DFT results

Compound & Symmetry & Case & Method & Remark & Result & experiment \\
\hline
orthorhombic Ca$_2$LaV$_2$O$_7$ & Cmc2$_1$, orthorhombic & - & DFT (r2SCAN) & - & calculated band gap 0.00 eV & - \\
Pt3GaGe5 & Imm2 & (051) surface & DFT (r2SCAN) & - & γ$_{surf}$ 0.79 J/m2 & - \\
hexagonal Co$_5$Si & P6$_3$/mmc, hexagonal & (0001) slab & DFT (r2SCAN) & - & WF 4.69 eV & - \\
rhombohedral Ca$_3$TeO$_6$ & R$\bar{3}$, rhombohedral & - & DFT (r2SCAN) & - & average surface energy γ$_{avg}$ of the Wulff particle 1.17 J/m2; largest {hkl} Wulff area fraction 32 %; equilibrium morphology flatness 1.02; elongation of the crystal's equilibrium form 1; Wulff shape sphericity Ψ 0.95; E$_f$ of a 5 nm nanoparticle -2.490 eV atom⁻¹ & - \\
monoclinic LiBi$_4$S$_7$ & C2/m, monoclinic & - & r²SCAN+rVV10 & - & volume 24.0 Å3/atom & - \\
rhombohedral Pt$_2$Te$_3$ & R$\bar{3}$, rhombohedral & - & DFT (r2SCAN) & - & magnetic moment per atom 0.00 μB/atom & - \\
monoclinic Cu$_9$O$_{10}$ & C2/m, monoclinic & - & r²SCAN+U+rVV10 & - & crystal density 6.06 g/cm3; energy relative to the most stable decomposition products 59 meV atom⁻¹; density of states at the Fermi level 0.11 per eV per atom & - \\
B2SO6 & I4/m & (213) surface & r²SCAN+rVV10 & - & ionization potential 8.40 eV & - \\
tetragonal Mg$_{27}$Ni$_8$TcO$_{36}$ & P4/mmm, tetragonal & - & r²SCAN+U & - & formation energy -2.57 eV atom⁻¹ & - \\
cubic Ga$_4$AsP$_3$ & P$\bar{4}$3m, cubic & (1 0 0) slab & DFT (r2SCAN) & on (100), next to Ga & r²SCAN co-adsorption energy of adjacent H$_2$ fragments -0.81 eV & - \\
RuIr2Zn9 & P-3m1 & (0001) surface & DFT (r2SCAN) & - & WF 4.21 eV & - \\
orthorhombic SrBiZnVO$_6$ & Pnma, orthorhombic & (1 0 0) slab & DFT (r2SCAN) & - & ionization potential 7.14 eV & - \\
bixbyite In2O3 & Ia-3 & no spin & DFT (r2SCAN) & - & formation energy -1.85 eV atom⁻¹ & In2O3 (C-M2O3 type, Ia-3): formation enthalpy -926 kJ/mol (298 K) \\
WSi2N4 & P-6m2 & - & r²SCANh & - & calculated band gap 2.51 eV & - \\
CsLi2NdAs2 & #164 & - & hybrid DFT (HSE06) & 4f levels left out & calculated band gap 1.22 eV & - \\
KSr4Ti2Ta6Ru16Sn8 & I4mm & - & r²SCAN+rVV10 & - & elongation of the crystal's equilibrium form 1; equilibrium morphology flatness 7.23; largest {hkl} Wulff area fraction 78 %; average surface energy γ$_{avg}$ of the Wulff particle 0.58 J/m2; E$_f$ of a 5 nm nanoparticle -0.302 eV atom⁻¹ & - \\